Calculated properties

At the r2SCAN+D4 level, AgCdBr3 in P21 shows a mass density of 4.89 g/cc and an energy above the convex hull of competing phases of 83 meV atom⁻¹.
At the r²SCAN level, tetragonal EuIn5Ni in #123 shows a mass density of 8.11 g/cc, an energy above the convex hull of competing phases of -5 meV atom⁻¹, a cohesive energy of the solid of 3.07 eV/atom and a Fermi-level density of states of 0.39 per eV per atom.
At the r2SCANh level, Hg12Cd11BeO24 in C2/m shows a mass density of 9.15 g/cc and an energy above the convex hull of competing phases of 55 meV atom⁻¹.
At the r2SCAN+U level, pyrochlore Lu2Mn2O7 shows a mass density of 8.04 g/cc and an energy above the convex hull of competing phases of -66 meV atom⁻¹.
At the r2SCAN+rVV10 level, tetragonal Bi2Sr4Te in #122 shows a mass density of 5.85 g/cc, an energy above the convex hull of competing phases of -26 meV atom⁻¹ and a cohesive energy of the solid of 3.59 eV/atom.
According to r²SCAN, Ti2Nb2C3 in R-3m has a mass density of 6.26 g/cc, a cohesive energy of the solid of 7.17 eV/atom and a Fermi-level density of states of 0.314 per eV per atom.
According to r²SCAN, CuMg2InS4 in Pmn21 has a mass density of 3.36 g/cc, an energy above the convex hull of competing phases of 26 meV atom⁻¹ and a cohesive energy of the solid of 3.82 eV/atom.
At the r2SCAN+rVV10 level, Zn3MoN4 in Pmn21 shows a mass density of 6.03 g/cc, an energy above the convex hull of competing phases of -115 meV atom⁻¹ and a cohesive energy of the solid of 4.17 eV/atom.
According to r2SCAN+rVV10, trigonal C2K2Pt in #164 has a mass density of 4.26 g/cc, an energy above the convex hull of competing phases of -35 meV atom⁻¹ and a cohesive energy of the solid of 4.82 eV/atom.
At the r²SCAN level, tetragonal AsCoOY in #129 shows a mass density of 6.48 g/cc, an energy above the convex hull of competing phases of 11 meV atom⁻¹, a cohesive energy of the solid of 5.61 eV/atom and a Fermi-level density of states of 0.24 per eV per atom.
According to r²SCAN, raspite (O4PbW) in #14 has a mass density of 8.31 g/cc, an energy above the convex hull of competing phases of -62 meV atom⁻¹ and a cohesive energy of the solid of 5.77 eV/atom. When it is measured, the density is 8.46 g/cm³ (monoclinic).
According to r²SCAN, LaNi2GeAs in P4/nmm has a mass density of 7.94 g/cc, an energy above the convex hull of competing phases of 37 meV atom⁻¹, a cohesive energy of the solid of 4.85 eV/atom and a Fermi-level density of states of 0.48 per eV per atom.
At the r2SCAN+rVV10 level, monoclinic Bi3InSe8Sn2 in #12 shows a mass density of 6.76 g/cc, an energy above the convex hull of competing phases of 8 meV atom⁻¹ and a cohesive energy of the solid of 3.26 eV/atom. In the lab, Bi3InSe8Sn2 (C2/m) shows a density of 6.954 g/cm³ (monoclinic, calculated from X-ray cell).
According to r²SCAN, tetragonal O8SiZr3 in #121 has a mass density of 5.53 g/cc, an energy above the convex hull of competing phases of 47 meV atom⁻¹ and a cohesive energy of the solid of 7.24 eV/atom.
At the r²SCAN level, orthorhombic ordered ZnSn0.5Ge0.5N2 in #31 shows a mass density of 6.36 g/cc, an energy above the convex hull of competing phases of 11 meV atom⁻¹ and a cohesive energy of the solid of 3.86 eV/atom.
At the r2SCAN+rVV10 level, rhombohedral AgCrSe2 in #160 shows a mass density of 6.33 g/cc, an energy above the convex hull of competing phases of 1 meV atom⁻¹ and a cohesive energy of the solid of 3.65 eV/atom.
At the r²SCAN level, orthorhombic O4Rb3Ta in #62 shows a mass density of 4.78 g/cc, an energy above the convex hull of competing phases of -93 meV atom⁻¹ and a cohesive energy of the solid of 5.11 eV/atom.
At the r²SCAN level, tetragonal BeN4Si2Zn in #82 shows a mass density of 4.18 g/cc, an energy above the convex hull of competing phases of 51 meV atom⁻¹ and a cohesive energy of the solid of 5.35 eV/atom.
According to r²SCAN, hexagonal AlN2Ti3 in #194 has a mass density of 4.64 g/cc, an energy above the convex hull of competing phases of 15 meV atom⁻¹, a cohesive energy of the solid of 6.04 eV/atom and a Fermi-level density of states of 0.49 per eV per atom.
At the r²SCAN level, monoclinic Ba7F8In2Se6 in #12 shows a mass density of 5.41 g/cc, an energy above the convex hull of competing phases of -1 meV atom⁻¹ and a cohesive energy of the solid of 4.78 eV/atom.
According to r²SCAN, triclinic N3SrW in #1 has a mass density of 7.25 g/cc, an energy above the convex hull of competing phases of 51 meV atom⁻¹ and a cohesive energy of the solid of 5.65 eV/atom.
According to r²SCAN, tetragonal AlKSe2 in #140 has a mass density of 3.55 g/cc, an energy above the convex hull of competing phases of 31 meV atom⁻¹ and a cohesive energy of the solid of 3.70 eV/atom.
At the r²SCAN level, rock-salt YN in Fm-3m (no spin) shows a mass density of 5.82 g/cc and a cohesive energy of the solid of 6.41 eV/atom. As measured, YN (Fm-3m) has a density of 5.89 g/cm³ (X-ray density) and a cohesive energy of 1197 kJ/mol (heats of formation).
At the r²SCAN level, orthorhombic B4CoY in #55 shows a mass density of 5.56 g/cc, an energy above the convex hull of competing phases of -14 meV atom⁻¹, a cohesive energy of the solid of 6.20 eV/atom and a Fermi-level density of states of 0.06 per eV per atom.